Q: What does PBEsol with the coupling to phonons give for monoclinic Ho5Tl3 (space group C2/m, monoclinic)?
A: The Sommerfeld coefficient is 34.65 mJ/(mol K²).